Computed values

We ran DFT-r2SCAN on a Zn atom (neighbours O at 1.93, 1.94 and 1.97 Å; H at 1.70 and 1.83 Å; nearest metal Zn at 2.65 Å; 1.7 Å from the defect) at an O vacancy holding two H (charge +1; as two H on metals; the missing O was bonded to 1 In and 3 Zn; nearest metals Zn at 1.8 Å, Zn at 1.9 Å, Zn at 2.1 Å, In at 2.6 Å and Ga at 3.2 Å) in amorphous In-Ga-Zn-O (In:Ga:Zn = 1:1:4) (remark: a learned potential made the glass; the isotropic part lacks core polarization; this form is never the stable one in HSE06) and found that its zinc-67 isotropic hyperfine constant is -50.3 MHz, its smallest-magnitude principal component of the zinc-67 hyperfine interaction is -36.7 MHz, its zinc-67 principal hyperfine parameter A of intermediate magnitude is -48.2 MHz and its ⁶⁷Zn HFC tensor principal value of greatest magnitude is -65.9 MHz. We ran DFT-r2SCAN on an O atom (bonded to 3 Ga; 2.91 Å from the defect) at interstitial H (charge +1; as a hydroxyl; nearest metals Ga at 2.5 Å, Ga at 2.7 Å, Ga at 2.8 Å, Ga at 2.8 Å and Ga at 2.8 Å) in Ga2O3 in the amorphous state (remark: not checked against measurements; a learned potential made the glass; without the cell's charged background, about 0.2 eV higher per unit of positive charge; with the core hole its sign may differ) and found that its initial-state O 1s core-level binding energy shift relative to the O average in the defect-free film is 0.23 eV and its initial-state O 1s core-level shift (CLS) from the same atom's binding energy in the pristine structure is 0.10 eV. We ran rev-vdW-DF2 on the reaction Ru(cymene)(chd)* → Ru(cyclo[C(CH(CH2)(CH3))CHCHC(CH3)CHCH])(chd)* + H* on Ru(10-15) (chd: 1,3-cyclohexadiene, cymene: p-cymene) (remark: this method puts whole depositions too far uphill) and found that its reaction energy E_rxn, non-interacting separate adsorbates is 0.08 eV. We ran optB88-vdW//rev-vdW-DF2 on CF3CHCHC(CF3)O adspecies on the Al termination of CuAl2(001) (theta phase) (remark: the same calculation in rev-vdW-DF2 missed its lab check) and found that its binding energy to the surface (negative if bound) is -3.53 eV and its formation energy (gas-phase reference states: H2O, CH4, HF, H2) is 5.85 eV.